compound, symmetry, case, theory, result, measured
Fe₂Co₃MnNi₂, "Pmmm, orthorhombic", -, PET-OMat-S (machine-learned potential), lowest optical phonon at the zone centre (negative if imaginary) 147.1 cm⁻¹, -
ZnSiN₂, "R3m, rhombohedral", "+1.6% biaxial strain in the (0001) plane, other dimensions held", PET-OMAD-S (machine-learned potential), lowest optical phonon at the zone centre (negative if imaginary) 178.5 cm⁻¹, -
ordered In₀.₅Ga₀.₅Se, -, free-standing 2D crystal, PET-OMat-S+D3(BJ) (machine-learned potential), lowest optical phonon at the zone centre (negative if imaginary) 41.96 cm⁻¹, -
In₂AsAlN₄, "I-42m, tetragonal", -, PET-MAD-S 1.6 (machine-learned potential), lowest optical phonon at the zone centre (negative if imaginary) -121.3 cm⁻¹, -
Co₃NiGe₂Si₂, "Pm, monoclinic", -, PET-OMat-S (machine-learned potential), lowest optical phonon at the zone centre (negative if imaginary) 126.3 cm⁻¹, -
B2 NiAl, Pm-3m, -1% uniaxial strain along [111], DFT-PBE, lowest optical phonon at the zone centre (negative if imaginary) 288.3 cm⁻¹, -
rutile GeO₂, "P4₂/mnm, tetragonal", -1% uniaxial strain along [001], rigid-ion Morse (force field), lowest optical phonon at the zone centre (negative if imaginary) 223.7 cm⁻¹, -
4H-Ge, "P6₃/mmc, hexagonal", -, DFT-PBE, lowest optical phonon at the zone centre (negative if imaginary) 49.58 cm⁻¹, -
MoN, "P6₃/mmc, hexagonal", +2% biaxial strain in the (0001) plane, DFT (LDA), lowest optical phonon at the zone centre (negative if imaginary) 115.5 cm⁻¹, -
K2NiF4-type Ca₂SiO₄, -, "+2% biaxial strain in the (110) plane, other dimensions held", DFT-PBEsol, lowest optical phonon at the zone centre (negative if imaginary) 167.2 cm⁻¹; mean electronic relative permittivity 3.792; long-wavelength refractive index (mean over directions) 1.947, "unstrained Ca2SiO4 (larnite): refractive index = 1.715 (at 589 nm, single tabulated value)"
Li₂SnN₂, "P-3m1, trigonal", +1.12% shear strain between [0001] and [1-100], DFT-PBEsol, lowest optical phonon at the zone centre (negative if imaginary) 250.4 cm⁻¹, -
Al₈Te₂Se₃S₃, "P3m1, trigonal", -, PBE+D3(BJ), lowest optical phonon at the zone centre (negative if imaginary) 15.65 cm⁻¹, -
PdPtGeSi, "Pm, monoclinic", -, SevenNet-0 (machine-learned potential), lowest optical phonon at the zone centre (negative if imaginary) 21.81 cm⁻¹, -
HfSiC₂, "R3m, rhombohedral", -, DFT-PBE, lowest optical phonon at the zone centre (negative if imaginary) 131.1 cm⁻¹; mean electronic relative permittivity 11.85; long-wavelength refractive index (mean over directions) 3.443, -
W₂MoSi₆, "C222, orthorhombic", +0.8% biaxial strain in the (100) plane, DFT-PBE, lowest optical phonon at the zone centre (negative if imaginary) 147.6 cm⁻¹, -
LaTiSbO₆, "P312, trigonal", -, DFT-PBE, lowest optical phonon at the zone centre (negative if imaginary) 99.87 cm⁻¹; mean electronic relative permittivity 4.618; long-wavelength refractive index (mean over directions) 2.149; birefringence (extraordinary less ordinary index) -0.199, -